Task: estimate the r2SCAN+rVV10 result for Si substituting for O (3-fold site) in orthorhombic CaZrO3 [Pnma] (1 in 24).
Answer: substitution energy E_sub 11.28 eV

Task: estimate the SOGGA11 result for Se substituting for Cl (site 2 of 2) in Na2CaPbCl6 [R3] (1 in 18) (remark: doubtful: it includes the strain energy of another functional's geometry).
Answer: substitution energy E_sub 2.97 eV

Q: What does MACE-MPA-0 (machine-learned potential) give for substitutional Hf on the Ti site (7-fold site) in tetragonal Ti₅Se₄ [I4/m, No. 87] (site fraction 1/15)?
A: The substitution energy E_sub is 0.20 eV.

Q: What does AM05 give for substitutional Pt on the Ag site in tetragonal Ag₂Au [I4/mmm, No. 139] (site fraction 1/18) (remark: doubtful: it includes the strain energy of another functional's geometry)?
A: The substitution energy E_sub is -0.07 eV.

Task: estimate the GGA-PBEsol result for substitutional Cd on the Al site in hexagonal Al₂PtHf₆ [P6̄2m, No. 189] (site fraction 1/6).
Answer: substitution energy E_sub 1.19 eV

Task: estimate the r2SCAN+rVV10 result for substitutional Ta on the W site in hexagonal W₃NbCN₃ [P6̄m2, No. 187] (site fraction 1/9).
Answer: substitution energy E_sub -1.97 eV

Task: estimate the SevenNet-0 (machine-learned potential) result for substitutional Hf on the Ta site (site 1 of 2) in rhombohedral Mo₃Ta₄ [R3̄m, No. 166] (site fraction 1/16).
Answer: substitution energy E_sub 0.24 eV

Task: estimate the r2SCAN+D3(BJ)-ATM result for substitutional Al on the Ga site (site 1 of 4) in rhombohedral Ga₄InNAs₄ [R3m, No. 160] (site fraction 1/16) (remark: doubtful: it includes the strain energy of another functional's geometry).
Answer: substitution energy E_sub -0.31 eV

Task: estimate the HSE06 hybrid DFT result for substitutional Sn on the Al site (site 1 of 3) in orthorhombic Al₄Pt₃IrCa₂ [C222, No. 21] (site fraction 1/12).
Answer: substitution energy E_sub 0.84 eV

Q: What does HSE06 hybrid DFT give for substitutional As on the Ge site in tetragonal Al₃Au₄Sr₂Ge [P4̄m2, No. 115] (site fraction 1/4)?
A: The substitution energy E_sub is -0.09 eV.

Q: What does r2SCAN meta-GGA give for substitutional Cd on the Mg site in tetragonal Cu₄MgCa₂ [I4/mcm, No. 140] (site fraction 1/4)?
A: The substitution energy E_sub is 0.10 eV.

Task: estimate the mBEEF result for substitutional La on the Y site in monoclinic YBa₂B₂O₆Cl [P2₁/m, No. 11] (site fraction 1/4) (remark: doubtful: it includes the strain energy of another functional's geometry).
Answer: substitution energy E_sub 0.44 eV

Task: estimate the r2SCAN meta-GGA result for substitutional Ge on the Zn site in chalcopyrite zinc silicon arsenide (site fraction 1/10).
Answer: substitution energy E_sub 2.49 eV

Task: estimate the r2SCAN meta-GGA result for substitutional Nb on the Si site in cubic trinickel silicide [Pm3̄m, No. 221] (site fraction 1/8) (remark: doubtful: it includes the strain energy of another functional's geometry).
Answer: substitution energy E_sub 0.97 eV

Task: estimate the rev-vdW-DF2 result for substitutional Sc on the Pt site in 1T-platinum diselenide [P3̄m1, No. 164] (site fraction 1/9) (remark: doubtful: it includes the strain energy of another functional's geometry).
Answer: substitution energy E_sub -2.46 eV

Task: estimate the HSE06 hybrid DFT result for Ga substituting for Al (next to 3 Ag and 9 Al) in AgAl [R-3m] (1 in 16).
Answer: substitution energy E_sub 0.09 eV

Task: estimate the HSE06 hybrid DFT result for substitutional Mn on the Ag site in tetragonal AlAgSiSe₄ [I4̄, No. 82] (site fraction 1/5) (remark: doubtful: it includes the strain energy of another functional's geometry).
Answer: substitution energy E_sub 0.50 eV

Q: What does HSE06 hybrid DFT give for substitutional P on the Se site in tetragonal GaZrSe [P4/nmm, No. 129] (site fraction 1/8)?
A: The substitution energy E_sub is 0.75 eV.

Q: What does SevenNet-l3i5 (machine-learned potential) give for Nb substituting for Sc (site 2 of 2) in Sc3ZrGa12 [P4/mmm] (1 in 6)?
A: The substitution energy E_sub is 1.10 eV.

Task: estimate the AM05 result for substitutional Ta on the Y site in hexagonal RuY₃Mg₇ [P6₃/mmc, No. 194] (site fraction 1/12) (remark: doubtful: it includes the strain energy of another functional's geometry).
Answer: substitution energy E_sub 1.95 eV

Q: What does DFT-LDA give for Rh substituting for Ir in UIr3B2 [P6/mmm] (1 in 18) (remark: doubtful: it includes the strain energy of another functional's geometry)?
A: The substitution energy E_sub is -0.17 eV.

Q: What does GGA-PBEsol give for Ge substituting for Al in InAlO2 [R-3m] (1 in 7) (remark: doubtful: two programs disagree under PBEsol)?
A: The substitution energy E_sub is 3.82 eV.

Q: What does SOGGA give for substitutional In on the Ag site in tetragonal silver aluminum telluride [I4̄2d, No. 122] (site fraction 1/8)?
A: The substitution energy E_sub is 1.38 eV.

Task: estimate the GGA-PBEsol result for substitutional Eu on the Ba site in hexagonal perovskite barium nickelate (site fraction 1/6).
Answer: substitution energy E_sub -0.20 eV

Task: estimate the GGA-PBEsol result for Zr substituting for In (site 2 of 2) in monoclinic InVO4 [C2/m] (1 in 4).
Answer: substitution energy E_sub -4.37 eV

Q: What does SevenNet-l3i5 (machine-learned potential) give for substitutional Sn on the Zn site in zinc silicate-II (site fraction 1/8)?
A: The substitution energy E_sub is 1.61 eV.

Q: What does PET-OMAD-S (machine-learned potential) give for substitutional As on the Te site in orthorhombic CdAg₂SiSe₂Te₂ [Fmm2, No. 42] (site fraction 1/8)?
A: The substitution energy E_sub is 0.59 eV.

Task: estimate the GGA-PBEsol result for substitutional Cu on the Ni site in orthorhombic nickel diphosphide [Pnnm, No. 58] (site fraction 1/8).
Answer: substitution energy E_sub 1.72 eV

Task: estimate the MACE-MPA-0 (machine-learned potential) result for Ge substituting for Ti in MoSi2-type Ti2Pd [I4/mmm] (1 in 18).
Answer: substitution energy E_sub -0.38 eV

Task: estimate the r2SCAN+SOC result for substitutional Au on the Pd site in merenskyite (palladium ditelluride) (site fraction 1/9).
Answer: substitution energy E_sub 0.89 eV

Q: What does GGA-PBEsol give for As substituting for Bi in AuInBi [C2/m] (1 in 8)?
A: The substitution energy E_sub is 0.48 eV.

Q: What does r2SCAN+SOC give for Al substituting for Hg (next to 4 Te) in Hg2Zn5Se2Te5 [P1] (1 in 4) (remark: doubtful: it includes the strain energy of another functional's geometry)?
A: The substitution energy E_sub is 0.28 eV.